Compound; Case; Functional; Remark; Result
rearranged amorphous InGaZnO4 with OH, then modified by adding 0.9 HF per nm²; recoil ejection of GaF from the surface, T = 0 K, supercell area 1.16 nm², one trajectory following a 13.96 eV outward normal recoil of the whole GaF species, with its Ga atom 1.70 Å deeper than the topmost atom and 4 Ga–O bonds to the surface; r2SCAN molecular dynamics; a learned potential made the glass; "GaFO(OH) exit angle relative to the normal as it clears the surface 21 deg; in-plane translational energy of GaFO(OH) on leaving the surface 0.29 eV; KE_rot + KE_vib of GaFO(OH) as it clears the surface 0.80 eV; E_kin of the slab at the instant the ejected GaFO(OH) clears the surface 1.91 eV; maximum atomic displacement in the slab as the GaFO(OH) clears the surface 3.21 angstrom"
GaN(0001) with three Cl for every four top Ga atoms; recoil ejection of Ga from the surface, one trajectory following a 7.093 eV push of Ga directly away from the surface along its normal, 3 Ga-N and 2 Ga-Cl bonds holding it, 2.12 Å beneath the uppermost atom, 1.05 nm² cell at 0 K; r2SCAN molecular dynamics; may be off, as the trajectory didn't conserve energy well; "GaCl3 exit angle relative to the normal as it clears the surface 16 deg; in-plane translational energy of GaCl3 on leaving the surface 0.03 eV; KE_rot + KE_vib of GaCl3 as it clears the surface 1.03 eV; E_kin of the slab at the instant the ejected GaCl3 clears the surface 0.46 eV; maximum atomic displacement in the slab as the GaCl3 clears the surface 1.72 angstrom"